Calculated properties

Q: What does isotropic Eliashberg theory in PBEsol give for monoclinic MoRe3O8 (space group P2)?
A: The superconducting transition temperature from isotropic Eliashberg theory is 0.0 K.

Task: estimate the r²SCAN result for LiWOsGa (space group F-43m).
Answer: formation enthalpy -0.2 eV/atom

Task: estimate the optB86b-vdW result for rhombohedral CsNa8Br (space group R3m).
Answer: density ρ 1.62 g cm⁻³, energy relative to competing phases 102 meV atom⁻¹ and total DOS at the Fermi energy 0.48 per eV per atom

Q: What does r²SCAN+D4 give for orthorhombic GeTe (space group Pnma)?
A: The density ρ is 5.79 g cm⁻³ and the energy relative to competing phases is 47 meV atom⁻¹.
When GeTe (R3m) is measured, the density is 6.19 g/cm³ (298 K).

Q: What does r²SCAN give for KTaO2 (space group R3m)?
A: The calculated E_g (direct) is 2.06 eV.

Q: What does r²SCAN give for hexagonal TiVB4 (space group P6/mmm)?
A: The shear modulus μ is 263 GPa and the Young's modulus of elasticity is 599 GPa.

Q: What does r²SCAN with the gap of HSE06, with independent particles give for tetragonal SrMg3GeN4 (space group P42/m)?
A: The extinction coefficient κ of the film at a wavelength of 193 nm is 1.02 and the refractive index n of the film at 193 nm is 2.10.

Q: What does r²SCAN, from the optical spectrum give for orthorhombic Mo4C15O3N4Cl8 (space group Amm2)?
A: The free-carrier plasma energy is 3.31 eV.

Task: estimate the r²SCAN result for Ti9B2N8 (space group R-3m).
Answer: width of the energy window where the principal components of Re ε differ in sign 0.00 eV, C*_ab 24, CIE L* 76, a* (+ red, − green) 7, CIE 1976 colour parameter b* 23 and smallest eigenvalue of the plasma frequency tensor 4.82 eV

Q: What does r²SCAN give for monoclinic NbOF3 (space group Cc)?
A: The electronic dielectric permittivity ε_el (r2SCAN meta-GGA) is 2.97.

Q: What does r²SCAN+rVV10 give for K2SnCl2F2 (space group Pnma)?
A: The formation enthalpy is -2.3 eV/atom.

Task: estimate the HSEsol result for rhombohedral Li3Au5S4 (space group R-3m).
Answer: formation enthalpy -0.6 eV/atom

Task: estimate the a fit to the RPA's screening (on r²SCAN's bands) result for orthorhombic Na3Li3As2 (space group Cmce).
Answer: inverse screening length 1.04 Å⁻¹

Task: estimate the HSE06 result for B2O3 (space group Pbcn) (temperature: 300).
Answer: κ_L along the highest-κ_L direction (BTE, HSE06, 300 K) 95.04 W/mK, average lattice thermal conductivity without isotope scattering at 300 K from the Boltzmann transport equation using HSE06 92.91 W/mK, relative contribution of four-phonon processes to the scattering of heat-carrying modes at 300 K, from the Boltzmann transport equation with HSE06 4.1 %, phonon mean free path at 50% cumulative lattice thermal conductivity at 300 K (BTE, HSE06) 190.4 nm, lattice thermal conductivity along the a axis at 300 K from the Boltzmann transport equation with HSE06 89.92 W/mK and BTE-calculated LTC along the b axis at 300 K using HSE06 87.14 W/mK
When B2O3 (amorphous) is measured, the thermal conductivity is 0.52 W/(m K) (298 K, hot-wire).

Task: estimate the r²SCAN+rVV10 result for orthorhombic Nb5SiSb2 (space group Cmcm).
Answer: magnetic moment 0.0 μB/atom

Q: What does r²SCAN give for hexagonal Zr2BeB3 (space group P-6m2) (spin-orbit: if heavy)?
A: The electrical resistivity due to phonon scattering at 300 K in the direction of highest conductivity (r²SCAN plus any spin-orbit coupling correction) is 9.14 μΩ·cm, the ρ_max/ρ_min over directions (r2SCAN, SOC-corrected where applicable) is 1.11, the ρ_ph(77 K) from Ziman's formula (r2SCAN, with any SOC correction) is 0.52 μΩ·cm, the temperature coefficient of resistivity (TCR) due to electron-phonon scattering at 300 K is 0.498 % per K, the Drude relaxation time at 300 K (r2SCAN, with any spin-orbit correction) is 15.8 fs and the bare plasma frequency from the r2SCAN functional, after any correction for spin-orbit effects is 5.73 eV.

Task: estimate the HSE06 result for Ag2In2Mo9S11 (space group C2/c).
Answer: formation enthalpy -0.7 eV/atom

Q: What does HSE06 give for Cs3TlCu4Ge4Se12 (space group P4cc)?
A: The formation enthalpy is -0.6 eV/atom.

Task: estimate the r²SCAN+U result for CaMn2O3 (space group P-3m1).
Answer: density ρ 4.63 g cm⁻³ and energy relative to competing phases 23 meV atom⁻¹

Q: What does derived from AMSET without the carriers' screening of phonons (r²SCAN's bands fitted to HSE06's, with spin-orbit coupling), and from the phonons' Boltzmann equation (r²SCAN) give for cubic K3OI (space group Pm-3m) (temperature: 900, bands: hse06, carriers: holes, doping: 19)?
A: The p-type zT_max at 900 K with κ_lat extrapolated from 300 K is 0.85.

Task: estimate the r²SCAN result for tetragonal Nb6Mo3PtIn2 (space group P42/mmc).
Answer: density ρ 10.07 g cm⁻³, energy relative to competing phases 138 meV atom⁻¹, cohesive energy 5.60 eV/atom and total DOS at the Fermi energy 0.95 per eV per atom

Task: estimate the rev-vdW-DF2 result for LaSbTe3 (space group Pnma).
Answer: atomic volume 32 Å³ per atom

Q: What does r²SCAN+rVV10 give for hexagonal TiHg2 (space group P6/mmm)?
A: The density ρ is 12.56 g cm⁻³, the energy relative to competing phases is 134 meV atom⁻¹, the cohesive energy is 2.09 eV/atom and the total DOS at the Fermi energy is 0.49 per eV per atom.

Q: What does r²SCAN, from the Fermi surface give for tetragonal Mn2NTe (space group P4/nmm)?
A: The mean plasma energy ħω_p is 2.62 eV.

Task: estimate the r²SCAN result for cubic In7SnO12 (space group Pa-3).
Answer: magnetic moment 0.0 μB/atom

Task: estimate the r²SCAN result for cubic Li2MgHg (space group Fm-3m).
Answer: electrical resistivity at 300 K 10 μΩ·cm

Q: What does TASK give for Be6As2Se3 (space group I-4m2)?
A: The calculated E_g^dir − E_g (TASK) is 0.10 eV.

Q: What does r²SCAN+rVV10 give for orthorhombic Sr3SnS4 (space group Pmm2)?
A: The density ρ is 3.96 g cm⁻³ and the cohesive energy is 4.67 eV/atom.

Q: What does r²SCAN give for hexagonal ScAl2 (space group P63/mmc)?
A: The formation enthalpy is -0.5 eV/atom.
Experiment gives ScAl2 (Fd-3m) a formation enthalpy of -0.4892 eV/atom (reaction calorimetry).

Q: What does HSE06 give for tetragonal PbSe (space group I41/amd)?
A: The calculated electronic band gap is 1.1 eV.
Experiment gives PbSe (Fm-3m) a band gap of 0.27 eV (approximate).

Task: estimate the r²SCAN with independent particles and HSE06's gap, at long wavelengths result for orthorhombic Ga5As5H5I2BrCl2 (space group Pmn21).
Answer: Δn(ω→0) in the IPA 0.190 and independent-particle refractive index in the long-wavelength limit 2.33

Q: What does r²SCAN give for the (01-13) face of trigonal SrCdZnSb2 (space group P3m1)?
A: The γ_surf is 0.5 J/m2.